First-principles data

Calculations on an ultrathin sheet of Mg<sub>2</sub>H<sub>2</sub>O<sub>3</sub> (+3% in-plane biaxial strain) with GGA-PBEsol yield a min. optical phonon freq. at Γ (imag. as negative) of 132.6 cm-1. Calculations on GaAlNAs (space group P3m1) (+2% biaxial strain in the (0001) plane) with revPBE yield a min. optical phonon freq. at Γ (imag. as negative) of 81.31 cm-1. Calculations on 1T-PtSe<sub>2</sub> with DFT-LDA yield a min. optical phonon freq. at Γ (imag. as negative) of 160.1 cm-1. Calculations on Ag<sub>2</sub>I<sub>3</sub> (space group R-3c) with GFN1-xTB (tight binding) yield a min. optical phonon freq. at Γ (imag. as negative) of -47.32 cm-1. With Stillinger-Weber (force field), we obtain for ordered HgS<sub>0.6</sub>Te<sub>0.4</sub> (space group I-4m2) a min. optical phonon freq. at Γ (imag. as negative) of 34.64 cm-1. With PBE+D3(BJ), we obtain for ZnGeN2 (space group R-3m) a min. optical phonon freq. at Γ (imag. as negative) of 99.58 cm-1. Calculations on TaWMo<sub>2</sub>P<sub>4</sub> (space group Pmm2) with GGA-PBE yield a min. optical phonon freq. at Γ (imag. as negative) of 75.18 cm-1. Calculations on La<sub>2</sub>S<sub>2</sub>Te (space group P-3m1) with GGA-PBE yield a min. optical phonon freq. at Γ (imag. as negative) of 73.72 cm-1. With GGA-PBE, we obtain for WSiO4 (space group P-421m) a min. optical phonon freq. at Γ (imag. as negative) of -144.2 cm-1. Calculations on CeB<sub>6</sub> (space group Pm-3m) with PET-OMat-S (machine-learned potential) yield a min. optical phonon freq. at Γ (imag. as negative) of 142.6 cm-1. Calculations on B4 ZnO (-1.5% (0001) biaxial strain) with PET-MAD-S 1.6 (machine-learned potential) yield a min. optical phonon freq. at Γ (imag. as negative) of 87.40 cm-1. Calculations on HfSSe (space group P3m1) with rev-vdW-DF2 yield a min. optical phonon freq. at Γ (imag. as negative) of 108.6 cm-1.